Compound  Symmetry  Case  Functional  Remark  Result
Fe₅Co₂Pd₂Ni  P4/mmm  -  SevenNet-l3i5 (machine-learned potential)  -  shear modulus (VRH average) 55.59 GPa; polycrystalline Young's modulus (Hill) 147.6 GPa; C11 221.6 GPa; C12 36.92 GPa; C13 156.7 GPa; C33 308.6 GPa
Ti₄GaGe₇  C2  neutral gallium monovacancy, 48-atom simulation cell  HISS  -  electronic DOS in a window of about ±0.4 eV centered on the Fermi energy 0.275 states/eV per atom
Hf₅Te₄(1 0 1) surface  I4/m  7.0 Å thick film  r2SCAN+D3(BJ)  -  electronic DOS in a window of about ±0.2 eV centered on the Fermi energy 0.683 states/eV per atom
ZrNiAl-type GdPdAl(101̄0) surface  -  12.4 Å thick film  PET-OMat-S (machine-learned potential)  -  surface energy σ 1.06 J/m²
CaPt₄Ag  F4̄3m  neutral platinum monovacancy, 24-atom supercell, elemental reference states  BLYP  doubtful: it includes the strain energy of another functional's geometry  defect formation energy 0.90 eV
TaSiTe  P4/nmm  -  DFT (LDA)  -  electronic DOS in a window of about ±0.4 eV centered on the Fermi energy 0.436 states/eV per atom
Cs₃KTe₂Cl₈I₄  P4̄m2  -  DFT-r2SCAN  -  cell volume per atom 37.0 Å^3/atom
ScZnGaO₄  R3m  phosphorus replacing oxygen (next to 3 Sc and 1 Zn), 1/16 substitution  optB86b-vdW+U  -  net μ_spin per cell 1 μ_B; largest local spin magnetic moment μ_spin 0.321 μ_B
Hg₈N₄I₃Cl  P3̄m1  -  DFT-HSE06  -  cell volume per atom 28.0 Å^3/atom
MgSc₅Pt₄(1 0 1) surface  P4/mmm  9.8 Å thick film  r2SCAN+SOC  -  electronic DOS in a window of about ±0.2 eV centered on the Fermi energy 0.741 states/eV per atom
Y3CuO6  P-1  -  DFT-r2SCAN  -  formation energy per atom -3.08 eV per atom
Ga₄AlN₂P₃  R3m  silicon replacing gallium (site 3 of 4), 1/12 substitution  DFT-r2SCAN  -  length of lattice vector a 3.618 Å; cell parameter along the c axis 43.75 Å; average distance from the dopant site to its 4 nearest neighbors 1.935 Å; volume change per atom 0.485 %